Computed values

Ag7AuSn2Sb2 (space group Fmm2); TPSS; density of states within about 0.4 eV of the Fermi level 0.316 states/eV per atom
In3Ga3As4Bi2 (space group P3m1); PET-MAD-S 1.6 (machine-learned potential); elastic constant C44 23.25 GPa; Poisson's ratio (Hill average) 0.287; longitudinal speed of sound in a polycrystal 3.683 km/s; transverse speed of sound in a polycrystal 2.013 km/s; elastic Debye temperature 218.5 K
Ca3Al (space group P-6m2); BEEF-vdW; bulk modulus 20 GPa
Pb3Si5 (space group I-42m), on the lattice of Sn3Si5; r²SCAN (remark: without LO-TO splitting); top optical phonon 481 cm⁻¹
Er2Ni2Al (space group Immm); HISS; computed band gap 0.0 eV
BaRaCaWO6 (space group F-43m); PBEsol+D3(BJ); lowest optical phonon at the zone centre (negative if imaginary) -67.30 cm⁻¹; mean electronic relative permittivity 4.626; long-wavelength refractive index (mean over directions) 2.151; birefringence (extraordinary less ordinary index) 0.000
Ti2ZnN (space group C2/m); optPBE-vdW; density of states within about 0.4 eV of the Fermi level 0.624 states/eV per atom
ScAgSe2 (space group P-3m1); GGA-PBEsol (remark: without LO-TO splitting); top optical phonon 260 cm⁻¹
Pd7Co (space group Fm-3m); r²SCAN+rVV10; density of states within about 0.2 eV of the Fermi level 0.929 states/eV per atom; spin polarisation near the Fermi level -59.24 %; largest spin moment on one atom 2.385 μB
Mg2LaZnP3 (space group P6_3/mmc); BEEF-vdW; bulk modulus 63 GPa
BaIn2TeSe3 (space group C2); HISS+SOC; computed smallest direct gap 2.870 eV
Ag2HgPbS2Te2 (space group Fmm2); PET-OMAD-S (machine-learned potential); volume 29 Å³ per atom
GeSi7 (space group I-42m), +3% biaxial strain in the (001) plane, other dimensions held; revTPSS; computed smallest direct gap 0.466 eV
LaCo2NiC (space group P4/mmm); HSE; volume 13 Å³ per atom
CaCuNiP2 (space group I-4m2); r²SCAN; resistivity from phonons at 300 K (in the basal plane) 14.94 μΩ cm; resistivity from phonons at 300 K (along c) 11.64 μΩ cm; electron-phonon coupling constant λ 0.215; electrons' mean free path at 300 K 13.76 nm
Ba2AgCuSb2 (space group P-6m2); rev-vdW-DF2 (remark: without LO-TO splitting); top optical phonon 160 cm⁻¹
TiW2TaSi4 (space group Pmm2); PET-OMat-S (machine-learned potential); energy of formation -0.2 eV per atom
TlYTe2 (space group R3m); BLYP; energy of formation -1.1 eV per atom
TiWC (space group Cm); GGA-PBEsol; energy of formation -0.5 eV per atom
PtNiCu2 (space group I4/mmm); EAM (force field); elastic Debye temperature 308.4 K
Sn2SiSe6 (space group R-3), on the lattice of Sn2GeSe6; r²SCAN+D3(BJ); mean distance to the nearest neighbour 2.551 Å; mean distance from the Si site to its 6 nearest neighbours 2.506 Å
CaPbO3 (space group C2/m); EV93; computed smallest direct gap 1.478 eV
Au2CuZn4 (space group R-3m); PET-MAD-S 1.6 (machine-learned potential); lowest optical phonon at the zone centre (negative if imaginary) 29.41 cm⁻¹
BS (space group P-3m1); HSE06+D3(BJ); computed smallest direct gap 4.335 eV